Crystal, Space group, Method, V/N [Å3/atom]
Co2Ni, P-3m1, SevenNet-0 (machine-learned potential), 10.9
CoCuAl, F-43m, EAM (force field), 15.3